ZB GaAs, defect pair of a gallium-on-arsenic antisite defect and a vacancy on the arsenic sublattice, charge +2, spin 1/2, about Cs symmetry, nucleus: As with 4 Ga at 2.43 to 2.46 Å, 4.02 Å from the atom with the most spin, mean of 2 alike
functional: DD-PBE0 on HSE06 geometries
remark: probably depends on the cell's size; the isotropic part lacks core polarization
isotropic hyperfine coupling to arsenic-75: 4.34 MHz
b(⁷⁵As) (anisotropic hf term, A∥ = a + 2b): 9.52 MHz